Simulation summary

compound	symmetry	case	functional	remark	result
Cl6 Hg2 Mg1	P-1	-	r²SCAN+rVV10	-	field gradient Vzz (Hg) -37.5 ×10²¹ V/m²; field gradient's asymmetry (Hg) 0.11
Hf1 O7 Si2 Sn1	C2	point defect Nb_{Hf}, at the allowed chemical potentials that minimize its formation energy	r²SCAN with HSE06 band edges	-	formation energy with Fermi level in mid gap 0.54 eV
Cu4 Sc3 Ti1	P4/mmm	-	r²SCAN	-	Neel temperature 178 K; mean field temperature 230 K; Curie Weiss temperature 176 K
Fd-3m C(110) on Pbam Pb3O4(100)	-	-	r²SCAN+rVV10	-	work of separation 1.88 J/m²; interface dipole -0.04 eV
Ba2Pt3AuGa4	P-4m2	197Au Mössbauer spectrum	r²SCAN	-	quadrupole splitting (Au) 2.47 mm/s; field gradient Vzz (Au) 23.3 ×10²¹ V/m²; field gradient's asymmetry (Au) 0.00
monoclinic Ba2BiSbO6	-	point defect Pb_{Bi}, at the allowed chemical potentials that minimize its formation energy	r²SCAN with HSE06 band edges	-	formation energy with Fermi level in mid gap -0.42 eV
Eu2 I2 Se1	R-3m	-	r²SCAN+U	-	Curie Weiss temperature 8.9 K
Co3IrSb12	R-3	-	r²SCAN	-	field gradient Vzz (Ir) -3.26 ×10²¹ V/m²; field gradient's asymmetry (Ir) 0.00; quadrupole coupling size (Ir) 64.2 MHz; highest NQR line (Ir) 32.1 MHz
As2 Cu1 Mn1 Sr1	I-4m2	-	r²SCAN+SOC	-	magnetic anisotropy constant -0.048 MJ/m³; magnetic anisotropy energy -0.031 meV per magnetic atom
FeNiRhIr	Pmm2	-	r²SCAN	-	field gradient's asymmetry (Rh) 0.11; field gradient Vzz (Ir) 9.95 ×10²¹ V/m²; field gradient's asymmetry (Ir) 0.38; quadrupole coupling size (Ir) 196 MHz; highest NQR line (Ir) 101 MHz
Mg2V2O7	P-1	Mo on V's site, site 2i at 0.46 0.15 0.36	r²SCAN with HSE06 band edges	further charges may be stable	transition level below conduction band (+1/0) 1.05 eV
Cl6 Cu1 U1	C2/m	-	r²SCAN+rVV10 shifted to the HSE06 gap	-	direct absorption at 589 nm 9.5 per μm
Al1 Au2 Mg1	P6_3/mmc	-	r²SCAN	-	field gradient Vzz (Au) -7.39 ×10²¹ V/m²; field gradient's asymmetry (Au) 0.00
Mg1 O7 P2 V1	P-1	-	r²SCAN+SOC	-	magnetic anisotropy constant 0.016 MJ/m³; magnetic anisotropy energy 0.012 meV per magnetic atom
tetragonal lanthanum oxychloride	-	using the r²SCAN-relaxed structure	G0W0 from r²SCAN	-	calculated least direct gap 6.49 eV
Al2 Ba1 Ir1	Cmcm	-	r²SCAN	-	quadrupole coupling size (Ir) 496 MHz; highest NQR line (Ir) 248 MHz